Sn$_{2}$YZn [I4/mmm, tetragonal] by HSE → volume 23.3 Å³/atom
NiAlBaGe$_{2}$ [F222, orthorhombic] by PET-OMat-S (machine-learned potential) (remark: doubtful: it relaxed to a cell whose proportions differ from the given one's by over 8%) → volume 21.5 Å³/atom
LaPbO$_{2}$F [P2$_{1}$/m, monoclinic] by SevenNet-0 (machine-learned potential) → volume 20.3 Å³/atom
CsRb3TlBr5 [P1] by r²SCAN → volume 42.1 Å³/atom